DFT results

According to scalar-relativistic r2SCAN, an isolated pair of neutral Mg and Mo atoms (lowest electronic state found, positive if the Mo end is positive) has a dipole moment μ at an interatomic distance of 1.1 Å of 0.36 D, a dipole moment μ at an interatomic distance of 1.2 Å of 0.47 D, a dipole moment μ at an interatomic distance of 1.3 Å of 0.73 D, a dipole moment μ at an interatomic distance of 1.4 Å of 0.92 D, a dipole moment μ at an interatomic distance of 1.5 Å of 1.02 D and a dipole moment μ at an interatomic distance of 1.6 Å of 0.89 D.

At the ωB97X-D3(BJ) level, gaseous Hf(OSi(OSiH3)3)I3 shows a magnitude of the dipole moment of 1.00 D.

According to ωB97M-V without VV10//ωB97X-D3(BJ), gaseous Ir(CO)3 (name: tricarbonyliridium) has a permanent electric dipole moment of 0.40 D.

At the PBE0-D3(BJ) level, gaseous V(NtBu)Br3 shows a total dipole moment of 4.02 D, a highest occupied molecular orbital (HOMO) energy of -7.89 eV, a theoretical HOMO–LUMO gap of 4.56 eV, a ZPE of 341.4 kJ/mol, a S°(298 K) of 490 J/(mol K) and a harmonic vibrational frequency of the most intense IR band of 1319 cm^-1.

At the ωB97M-V without VV10//ωB97X-D3(BJ) level, gaseous CoCl2(PH3) (name: dichloro(phosphine)cobalt) shows a permanent electric dipole moment of 5.19 D.

At the PBE0-D3(BJ) level, gaseous Mn(thd)2 (thd: 2,2,6,6-tetramethyl-3,5-heptanedionato) shows a total dipole moment of 0.00 D, a highest occupied molecular orbital (HOMO) energy of -5.92 eV, a theoretical HOMO–LUMO gap of 4.43 eV, a ZPE of 1481.8 kJ/mol, a S°(298 K) of 842 J/(mol K) and a harmonic vibrational frequency of the most intense IR band of 1626 cm^-1.

According to scalar-relativistic r2SCAN, the isolated neutral Sc–W diatomic system (positive sign corresponds to δ+ on W, lowest electronic state obtained) has a dipole moment μ at an interatomic distance of 1.3 Å of -0.53 D, a dipole moment μ at an interatomic distance of 1.4 Å of -1.05 D, a dipole moment μ at an interatomic distance of 1.5 Å of -1.55 D, a dipole moment μ at an interatomic distance of 1.6 Å of -4.53 D, a dipole moment μ at an interatomic distance of 1.8 Å of -4.14 D and a dipole moment μ at an interatomic distance of 2 Å of -3.51 D.

At the PBE0-D3(BJ) level, gaseous BCl2(NHMe) shows a total dipole moment of 3.02 D, a highest occupied molecular orbital (HOMO) energy of -7.96 eV, a theoretical HOMO–LUMO gap of 7.62 eV, a ZPE of 164.2 kJ/mol, a S°(298 K) of 334 J/(mol K) and a harmonic vibrational frequency of the most intense IR band of 938 cm^-1.

At the scalar-relativistic r2SCAN level, an isolated pair of neutral Xe and Pt atoms (lowest electronic state found, positive if the Pt end is positive) shows a dipole moment μ at an interatomic distance of 0.9 Å of -0.51 D, a dipole moment μ at an interatomic distance of 1 Å of -1.61 D, a dipole moment μ at an interatomic distance of 1.1 Å of -1.36 D, a dipole moment μ at an interatomic distance of 1.2 Å of -0.36 D, a dipole moment μ at an interatomic distance of 1.3 Å of 0.40 D and a dipole moment μ at an interatomic distance of 1.4 Å of 0.82 D.

At the PBE0-D3(BJ) level, gaseous SnH3(OEt) shows a total dipole moment of 1.30 D, a highest occupied molecular orbital (HOMO) energy of -7.46 eV, a theoretical HOMO–LUMO gap of 6.96 eV, a ZPE of 235.8 kJ/mol, a S°(298 K) of 349 J/(mol K) and a harmonic vibrational frequency of the most intense IR band of 1932 cm^-1.

At the ωB97M-V without VV10//ωB97X-D3(BJ) level, gaseous SnBr (name: tin monobromide) shows a permanent electric dipole moment of 2.48 D.

At the PBE0-D3(BJ) level, gaseous Y(NMe2)3 shows a total dipole moment of 0.42 D, a highest occupied molecular orbital (HOMO) energy of -5.44 eV, a theoretical HOMO–LUMO gap of 4.24 eV, a ZPE of 634.8 kJ/mol, a S°(298 K) of 531 J/(mol K) and a harmonic vibrational frequency of the most intense IR band of 2944 cm^-1.

At the ωB97X-D3(BJ) level, gaseous Ni(CH3N(CH3)CH2C(CH3)O)(dmap) (dmap: 1-dimethylamino-2-propoxide) shows a magnitude of the dipole moment of 7.06 D.

At the PBE0-D3(BJ) level, gaseous Ba(tfac)2 (tfac: trifluoroacetylacetonato) shows a total dipole moment of 3.26 D, a highest occupied molecular orbital (HOMO) energy of -7.01 eV, a theoretical HOMO–LUMO gap of 5.11 eV, a ZPE of 466.1 kJ/mol, a S°(298 K) of 691 J/(mol K) and a harmonic vibrational frequency of the most intense IR band of 1682 cm^-1.

According to scalar-relativistic r2SCAN, an isolated pair of neutral Cl and Pb atoms (lowest electronic state found, positive if the Pb end is positive) has a dipole moment μ at an interatomic distance of 1.3 Å of -2.03 D, a dipole moment μ at an interatomic distance of 1.4 Å of -2.20 D, a dipole moment μ at an interatomic distance of 1.5 Å of -2.12 D, a dipole moment μ at an interatomic distance of 1.6 Å of -1.85 D, a dipole moment μ at an interatomic distance of 1.8 Å of -0.89 D and a dipole moment μ at an interatomic distance of 2 Å of 0.36 D.

According to ωB97M-V without VV10//ωB97X-D3(BJ), gaseous WH2Cl3 (name: trichlorodihydridotungsten) (remark: a structure keeps a stray imaginary mode) has a permanent electric dipole moment of 0.56 D.

According to PBE0-D3(BJ), gaseous CH3CH(CH3)NHCCH has a dipole moment (magnitude) of 1.89 D, a highest occupied molecular orbital energy of -6.22 eV, a theoretical HOMO-LUMO gap of 5.98 eV, a zero-point energy of 340.6 kJ/mol and a S°(298 K) of 350 J/(mol K).

At the ωB97M-V without VV10//ωB97X-D3(BJ) level, gaseous IrFCl (name: chlorofluoroiridium) shows a permanent electric dipole moment of 0.93 D.

According to rev-vdW-DF2, gaseous Rh(C11H18P)(CO) (C11H18P has SMILES CCP(CC)CCc1cc[cH-]c1) (from the crystal with space group Pna21, 4 formula units per primitive cell) has a dipole moment magnitude of 4.71 D, a mean r(Rh–C) of 2.212 Å and a mean r(Rh–P) of 2.210 Å.

According to PBE0-D3(BJ), gaseous SbCl2(NiPr2) has a total dipole moment of 3.89 D, a highest occupied molecular orbital (HOMO) energy of -6.70 eV, a theoretical HOMO–LUMO gap of 5.38 eV, a ZPE of 517.4 kJ/mol, a S°(298 K) of 502 J/(mol K) and a harmonic vibrational frequency of the most intense IR band of 1224 cm^-1.

According to PBE0-D3(BJ), gaseous Ni(MeCp)(allyl) has a total dipole moment of 0.45 D, a highest occupied molecular orbital (HOMO) energy of -5.46 eV, a theoretical HOMO–LUMO gap of 4.66 eV, a ZPE of 479.6 kJ/mol, a S°(298 K) of 417 J/(mol K) and a harmonic vibrational frequency of the most intense IR band of 810 cm^-1.

According to scalar-relativistic r2SCAN, the isolated neutral Na–Rb diatomic system (positive sign corresponds to δ+ on Rb, lowest electronic state obtained) has a dipole moment μ at an interatomic distance of 0.5 Å of 3.30 D, a dipole moment μ at an interatomic distance of 0.6 Å of 1.65 D, a dipole moment μ at an interatomic distance of 0.7 Å of 2.30 D, a dipole moment μ at an interatomic distance of 0.8 Å of 2.21 D, a dipole moment μ at an interatomic distance of 0.9 Å of 2.71 D and a dipole moment μ at an interatomic distance of 1 Å of 2.60 D.

According to ωB97X-D3(BJ), gaseous PtH(CH3)2(cod)(OH) (cod: 1,5-cyclooctadiene) has a magnitude of the dipole moment of 3.84 D.

At the scalar-relativistic r2SCAN level, an isolated pair of neutral S and Pd atoms (lowest electronic state found, positive if the Pd end is positive) shows a dipole moment μ at an interatomic distance of 0.6 Å of 0.47 D, a dipole moment μ at an interatomic distance of 0.7 Å of 2.20 D, a dipole moment μ at an interatomic distance of 0.8 Å of 4.99 D, a dipole moment μ at an interatomic distance of 0.9 Å of 0.36 D, a dipole moment μ at an interatomic distance of 1 Å of 0.82 D and a dipole moment μ at an interatomic distance of 1.1 Å of -0.06 D.